Q: What does DFT (PBEsol) give for antipolar orthorhombic Pbca ZrO2 with a nickel cation fraction of 9.38% and a compensating oxygen-vacancy concentration of 4.69% of O sites (stress-free, one quasi-random Zr29Ni3O61 cell) (remark: not checked against measurements)?
A: The energy difference from the polar Pca2_1 phase, E − E(Pca2_1) is -11.4 meV per formula unit.

Task: estimate the HSE06 on r2SCAN+rVV10 geometries result for monoclinic P21/c Hf0.5Zr0.5O2 co-doped with Sc (3.12%) and Ta (3.12%) on the cation sublattice (stress-free, one quasi-random Hf15Zr15ScTaO64 cell) (remark: not checked against measurements).
Answer: energy difference from the polar Pca2_1 phase, E − E(Pca2_1) -65.9 meV per formula unit